Formula	Space group	Case	Theory	Result
Cs4PtO4	-	(010) thin film, about 13 Å thick (on the ordered crystal's own axes), with Se for the outermost O	DFT-r2SCAN	ionization energy 3.91 eV
ScInTe2	-	(10-10) film, about 11 Å thick (on the ordered crystal's own axes)	DFT-PBEsol	work function 3.77 eV
ZrTi2Fe3	P4/mmm	(110) surface, 6.3 Å film	DFT-PBEsol	work function 4.37 eV
tetragonal LiZn2GaSe4	I-42m	-	DFT-r2SCAN	lattice constant a 5.738 Å; lattice constant c 11.14 Å